Computed values

O vacancy near the a-SiO₂/monolayer-MoS₂ interface, in the amorphous SiO₂, 1.8 Å away from interface 1 | HSE06+D3(BJ) (remark: one site in one model; shallow levels aren't counted; includes a wider rearrangement of the stack) | stable charge with the Fermi level at the VBM of monolayer MoS2: 2 e | stable charge with the Fermi level at the CBM of monolayer MoS2: 0.00 e
S vacancy near the h-BN/monolayer MoS₂ interface, d = 1.5 Å from interface 1 into ML MoS₂ | TASK (remark: one site in one model; shallow levels aren't counted; the defect moves or rebonds away from this site; includes a wider rearrangement of the stack; a broken-symmetry spin state) | stable charge with the Fermi level at the VBM of monolayer MoS2: 0.00 e | stable charge with the Fermi level at the CBM of monolayer MoS2: -1 e
hydrogen interstitial (H_i) in the vicinity of the monolayer MoS₂/a-Al₂O₃ interface, 0.4 Å into the monolayer MoS2 from interface 2, bonded to 1 S at charge +1, bonded to 1 S at charge -1 | r2SCAN+rVV10 (remark: one site in one model; shallow levels aren't counted) | stable charge with the Fermi level at the VBM of monolayer MoS2: 1 e | stable charge with the Fermi level at the CBM of monolayer MoS2: -1 e